Simulation summary

PET-MAD-S 1.6+D3(BJ) (machine-learned potential) predicts that tetrachloroplumbane in C2/c (at 3 GPa) (remark: without LO-TO splitting) has a maximum zone-center phonon frequency (no LO-TO splitting) of 345 cm-1.
r²SCAN gives Ir2NiAg2 in R-3m (remark: without LO-TO splitting) a maximum zone-center phonon frequency (no LO-TO splitting) of 228 cm-1.